Calculated properties

compound & functional & remark & calculated electronic band gap of the insulating layer [eV] \\
\hline
amorphous Ta$_{0.9}$Hf$_{0.1}$O$_{2.45}$/Ge stack & dielectric-dependent PBE0 & a learned potential made the glass; this method failed its lab check & 5.625 \\
amorphous La$_{0.7}$Si$_{0.3}$O$_{1.65}$/GaN stack & dielectric-dependent PBE0 & a learned potential made the glass & 6.034 \\
amorphous Hf0.7Al0.3O1.13N0.48 on monolayer MoTe2 & dielectric-dependent PBE0 & a learned potential made the glass; this method failed its lab check & 4.575 \\
amorphous Ti0.7B0.3O1.59N0.18 on GaN & dielectric-dependent PBE0 & a learned potential made the glass & 4.642 \\
amorphous Al$_{0.9}$Si$_{0.1}$N$_{1.03}$/4H-SiC stack & dielectric-dependent PBE0 & a learned potential made the glass & 3.735 \\
amorphous Hf$_{0.9}$Sr$_{0.1}$O$_{1.16}$N$_{0.5}$/GaN stack & dielectric-dependent PBE0 & a learned potential made the glass & 4.226 \\
amorphous Ga0.7Hf0.3O1.65 on Si3Ge & dielectric-dependent PBE0 & a learned potential made the glass; this method failed its lab check & 5.284 \\
amorphous Hf$_{0.6}$P$_{0.4}$O$_{2.2}$/Si stack & dielectric-dependent PBE0 & a learned potential made the glass; this method failed its lab check & 7.571 \\
amorphous Mg$_{0.7}$Ti$_{0.3}$O$_{0.95}$N$_{0.24}$/GaN stack & dielectric-dependent PBE0 & a learned potential made the glass & 4.745 \\
amorphous Tm$_{0.6}$Ta$_{0.4}$O$_{1.9}$/GaN stack & dielectric-dependent PBE0 & a learned potential made the glass; 4f levels left out & 5.860 \\
amorphous Si$_{0.8}$Ti$_{0.2}$O$_{2}$/GaN stack & dielectric-dependent PBE0 & a learned potential made the glass & 7.757 \\
amorphous GeO$_{2}$/single-layer MoSe$_{2}$ stack & dielectric-dependent PBE0 & a learned potential made the glass; this method failed its lab check & 6.645 \\